Calculated properties

When Si2GeC in Cm, No. 8 is calculated with PET-OMat-S (machine-learned potential), the volume is 16.2 Å³ per atom.

When Pt2CoAl3 in P4/mmm, No. 123 (uniaxial strain ε = -1.5% along [110]) is calculated with HSE06, the volume is 13.2 Å³ per atom.

We ran optB88-vdW on barium iron tantalate (Ba2FeTaO6) in Fm-3m, No. 225 (constrained to the Ba2AlTaO6 lattice) and found that its theoretical band gap is 0.00 eV.

When MgCdZn3Te5 in R3m, No. 160 is calculated with PBEsol, the lowest optical phonon at the zone centre (negative if imaginary) is 23.05 cm⁻¹.

When CsRbSe in F-43m, No. 216 is calculated with r²SCAN, the electron effective mass is 0.34 electron masses.

When CdBeZn2S4 in P3m1, No. 156 is calculated with TM (remark: doubtful: the cell isn't fully relaxed), the theoretical smallest direct gap is 1.891 eV.

When Sr2CuO4 in I4/mmm, No. 139 (at 16 GPa) is calculated with r2SCAN+D3(BJ), the theoretical band gap is 0.00 eV.

When CaMgIn4O8 in Pm, No. 6 is calculated with HSE06 (remark: doubtful: it includes the strain energy of another functional's geometry), the energy of mixing from CaIn2O4 and MgIn2O4 in the P21/m structure is 47.24 meV/atom.